Relaxed structures from a DFT study of these cases:
- solid Re(C10H8N)(CO)3 (C10H8N has SMILES C1=C[N-]C(=C2C=CC=C2)C=C1); molecular crystal
- gaseous Re(C10H8N)(CO)3 (C10H8N has SMILES C1=C[N-]C(=C2C=CC=C2)C=C1)

They can include metastable forms, forms that only their symmetry keeps from distorting, and reference structures, such as a clean host or a free molecule. Many lattices were held, and may come from another functional.

The crystal (Re(C10H8N)(CO)3), relaxed in rev-vdW-DF2 with the lattice free:
{"group": "P2_1/c", "cell": {"a": 11.074, "b": 8.283, "c": 14.534, "beta": 118.39}, "sites": [["C", "4e", 0.0411, 0.1763, 0.1015], ["C", "4e", 0.044, 0.045, 0.1638], ["C", "4e", 0.0579, 0.5337, 0.3062], ["C", "4e", 0.1324, 0.1918, 0.4855], ["C", "4e", 0.1412, 0.1926, 0.0624], ["C", "4e", 0.1553, 0.7232, 0.9021], ["C", "4e", 0.1606, 0.651, 0.3402], ["C", "4e", 0.2393, 0.2246, 0.4598], ["C", "4e", 0.2576, 0.0902, 0.0854], ["C", "4e", 0.2969, 0.5704, 0.1515], ["C", "4e", 0.3168, 0.1402, 0.0221], ["C", "4e", 0.4215, 0.1713, 0.7829], ["C", "4e", 0.488, 0.5804, 0.8541], ["H", "4e", 0.0566, 0.0955, 0.4534], ["H", "4e", 0.0581, 0.0669, 0.7576], ["H", "4e", 0.1238, 0.5472, 0.6876], ["H", "4e", 0.2347, 0.6297, 0.9308], ["H", "4e", 0.2431, 0.6463, 0.3196], ["H", "4e", 0.2587, 0.1606, 0.4027], ["H", "4e", 0.2918, 0.5115, 0.6391], ["H", "4e", 0.4046, 0.0846, 0.0201], ["N", "4e", 0.0567, 0.7086, 0.9299], ["O", "4e", 0.2681, 0.7027, 0.162], ["O", "4e", 0.3843, 0.545, 0.8523], ["O", "4e", 0.4696, 0.1846, 0.8741], ["Re", "4e", 0.3403, 0.1476, 0.634]]}

A free molecule (13 C, 8 H, 1 N, 3 O and 1 Re atoms), relaxed in rev-vdW-DF2:
26
pbc="F F F"
H -0.55 -2.015 3.725
H -2.845 -2.774 3.073
H -3.561 -2.495 0.672
H -1.968 -1.466 -0.945
H 1.943 0.439 -3.257
H 3.6 0.704 -1.117
H -0.377 -0.606 -2.394
H 2.254 -0.182 1.075
O 1.804 4.23 -2.159
O -2.204 2.478 -1.288
O 0.718 3.078 1.997
C 1.369 3.294 -1.608
C -1.08 2.23 -1.077
C 0.707 2.59 0.935
N -0.031 -1.36 1.837
C -0.899 -1.908 2.693
C -2.178 -2.333 2.331
C -2.571 -2.177 1.002
C -1.681 -1.607 0.098
C -0.415 -1.205 0.554
C 1.707 0.181 -2.228
C 2.583 0.322 -1.096
C 0.479 -0.372 -1.766
C 1.884 -0.143 0.054
C 0.579 -0.598 -0.344
Re 0.733 1.695 -0.764

A free molecule (13 C, 8 H, 1 N, 3 O and 1 Re atoms), relaxed in rev-vdW-DF2:
26
pbc="F F F"
H -2.424 -0.151 -3.51
H -2.588 -2.646 -3.396
H -1.793 -3.804 -1.302
H -0.867 -2.424 0.556
H 0.548 1.194 3.585
H 0.12 3.31 1.931
H -0.117 -1.049 2.263
H -0.813 2.329 -0.429
O 2.49 1.809 -2.078
O 4.053 2.28 2.051
O 3.075 -1.777 0.465
C 2.196 1.464 -1.001
C 3.153 1.748 1.527
C 2.563 -0.728 0.558
N -1.598 0.065 -1.63
C -2.087 -0.69 -2.619
C -2.18 -2.081 -2.557
C -1.739 -2.718 -1.397
C -1.226 -1.948 -0.358
C -1.167 -0.554 -0.513
C 0.183 1.145 2.563
C -0.044 2.264 1.687
C -0.171 -0.041 1.859
C -0.534 1.756 0.451
C -0.64 0.324 0.544
Re 1.609 0.924 0.746

A free molecule (13 C, 8 H, 1 N, 3 O and 1 Re atoms), relaxed in rev-vdW-DF2:
26
pbc="F F F"
H -3.31 0.252 -2.699
H -2.981 2.717 -2.983
H -0.866 3.755 -2.086
H 0.799 2.291 -0.945
H 3.42 -1.451 0.877
H 1.62 -3.449 0.49
H 2.363 0.831 -0.065
H -0.587 -2.345 -0.665
O 1.885 -1.644 4.387
O -0.057 2.011 2.68
O -2.182 -1.905 2.649
C 1.353 -1.326 3.395
C 0.164 0.905 2.366
C -1.137 -1.486 2.334
N -1.519 -0.06 -1.72
C -2.405 0.739 -2.322
C -2.223 2.114 -2.482
C -1.052 2.684 -1.986
C -0.12 1.867 -1.354
C -0.39 0.495 -1.237
C 2.433 -1.346 0.435
C 1.48 -2.403 0.236
C 1.868 -0.136 -0.059
C 0.324 -1.829 -0.375
C 0.552 -0.428 -0.583
Re 0.565 -0.851 1.713
